DFT results

Ba3In4Bi4 (space group Immm) / r2SCAN+rVV10 / elastic constant C11: 44.8 GPa / elastic constant C12: 32.3 GPa / elastic constant C13: 20.2 GPa / elastic constant C22: 54.8 GPa / elastic constant C23: 24.6 GPa / elastic constant C33: 59.4 GPa
In(NH3)(NH2)F2 (space group P21/c) / r2SCAN+rVV10 / number of electrons in occupied 5s states per In atom: 0.6 / occupied In 5s band centre relative to the VBM: -4.82 eV / number of electrons in occupied 5p states per In atom: 0.7 / occupied In 5p band centre relative to the VBM: -2.80 eV / number of electrons in occupied 2p states per N atom: 4.3 / occupied N 2p band centre relative to the VBM: -3.71 eV
PtNi2Cr (space group I-4m2, no. 119) / r²SCAN / DOS at EF with SOC: 0.97 per eV per atom / cohesion energy calculated with SO coupling: 4.60 eV/atom
CuLa3N (space group P4/mbm, no. 127) / r2SCAN+rVV10 / number of electrons in occupied 5d states per La atom: 2.0 / normalized first moment of the occupied La 5d projected density of states about EF: -1.63 eV / number of electrons in occupied 4f states per La atom: 0.2 / normalized first moment of the occupied La 4f projected density of states about EF: -1.97 eV / number of electrons in occupied 3d states per Cu atom: 9.7 / normalized first moment of the occupied Cu 3d projected density of states about EF: -2.77 eV
MoCrO4F (space group P4/nmm, no. 129) / r2SCAN+U / formation energy: -2.23 eV/atom
Cs3IO5 (space group Cmcm, no. 63) / r²SCAN / rigidity modulus: 13.8 GPa / Young's modulus E: 35.8 GPa / negative ratio of transverse to axial strain: 0.30 / theoretical density: 5.05 g cm⁻³ / bulk modulus (K): 27.7 GPa / elastic anisotropy (universal index): 0.51
RuSc3C3 (space group Cmcm, no. 63) / r²SCAN / mean Sc Bader volume: 10.1 Å3 / mean Ru Bader volume: 20.7 Å3 / mean C Bader volume: 14.6 Å3
CuNiCr4Se8 (space group F-43m) / r²SCAN / number of electrons in occupied 4p states per Se atom: 4.6 / normalized first moment of the occupied Se 4p projected density of states about EF: -3.17 eV